{"compound": "freestanding Hf0.5Zr0.5O2 membrane with (111) faces and 5 cation layers, derived from the centrosymmetric Pbcn polymorph", "system": "indexed using lattice parameters 4.9, 5.7 and 5.2 Å, alternating planes of hafnium and zirconium, uptake of 2 H2O per 48 Å² cell on each face", "method": "r2SCAN on r2SCAN+rVV10 geometries", "remark": "not checked against measurements; it may have no barrier to the lower form; only metastable", "excess energy over the bulk monoclinic (P21/c) polymorph and free H2O molecules at 0 K [meV per cation]": 178.7}
{"compound": "Pca2_1 ZrO2 (101) slab in vacuum (6 cation layers)", "system": "c as the polar axis, uptake of 3 H2O per surface plus transfer of 1 H⁺ from the positive to the negative surface, cell area 37 Å²", "method": "r2SCAN+rVV10", "remark": "not checked against measurements", "excess energy over the bulk monoclinic (P21/c) polymorph and free H2O molecules at 0 K [meV per cation]": -6.5}